Simulation summary

crystal & space group & system & theory & remark & result \\
\hline
a-InGaZnO (In:Ga:Zn = 2:1:1) & - & O atom (bonded to 3 In; to 4 In without the defect; 1.91 Å from the defect) at interstitial H (charge -1; as a hydroxyl; nearest metals In at 2.4 Å, Ga at 2.5 Å, In at 2.8 Å, In at 2.8 Å and In at 3.2 Å) & r2SCAN meta-GGA & such values missed their lab check; a learned potential made the glass; it may ionize in a larger cell; metals trap two of the electrons, and in HSE06 such forms are almost never as stable as charge +1; includes a lasting rearrangement of the glass & ¹⁷O C_Q 2.18 MHz; asymmetry η_Q of the quadrupole coupling tensor 0.16 \\
HfO2(001) (monoclinic, clean surface) & - & O atom (bonded to O, and to 2 Hf of the surface) of intact adsorbed O3, coverage 0.95 per nm² & r²SCAN on r²SCAN+rVV10 geometries & the surface is metastable, as it has a lower form; at best metastable, as a reacted form is lower; a bond of the surface opens & Bader charge on O in the ground state -0.77 e \\
beta-Si3N4 & P63/m & C on Si's site, net spin 1 μB at charge -1 and 0 μB at charge -2 & HSE06 hybrid DFT & one charge is never the lowest (negative U); such barriers missed their lab check, and real ones can be far lower & classical electron-capture energy barrier from the crossing of the configuration-coordinate curves, initial charge -1 0.00 eV; Marcus electron-capture barrier, q = -1 0.01 eV; Marcus-theory energy barrier to hole capture, initial charge -2 0.82 eV \\
gas-phase ligand exchange between SiH2F2 and AlH3 to form SiH3F and AlH2F & - & - & PW6B95-D3(BJ)//ωB97X-D3(BJ) & not checked against measurements & activation enthalpy ΔH‡ at 298 K for the singlet pathway from isolated reactants -18.6 kJ/mol \\
one Ta atom adsorbed on the Pt(111) slab with an applied equibiaxial tensile strain of 1.5% & - & - & GGA-PBEsol & - & nearest-neighbor Pt distance at the lowest-energy site 2.36 Å; h_ad at the global-minimum site (zero at the clean surface's outermost atom) 1.57 Å; q_Bader at the most stable adsorption site 1.34 e; absolute Hirshfeld spin moment of the adatom at its most stable site 0.00 μ_B; energy in the hcp hollow less that in the fcc hollow 0.054 eV \\
gaseous PCl2(NEtMe) & - & name: dichloro(ethylmethylamino)phosphine & binary-encounter-Bethe (BEB) theory on Hartree-Fock orbitals with an ωB97M-V threshold & not checked against measurements & total electron impact ionisation cross-section at 10 eV 0.101 Å² \\
complex of a Si vacancy and 3 added H near the a-SiO2/a-InGaZnO4 interface & - & 1.8 Å into the amorphous SiO2 from interface 1 & TASK & one site in one model; includes a wider rearrangement of the stack; the same calculation in HSE06 missed its lab check & trap energy E_T − E_V for the +3/+1 transition, with respect to the a-InGaZnO4 valence band 0.57 eV \\
2×2 adatom structure of clean Si(111) & - & band of the rock of SiH2 bonded to Cl and Si (mixed with the motion of the slab's own bonds; one mode per cell) at the reacting site after the step SiH2Cl2(g) → SiH2Cl* + Cl* (at an adatom and the nearest rest atom (bare Si and bare Si)), 1.5 nm² cell & r²SCAN+rVV10 & not checked against measurements; the product may have lower forms & IR intensity per cell from the dynamic dipole normal to the surface 0.0 km/mol \\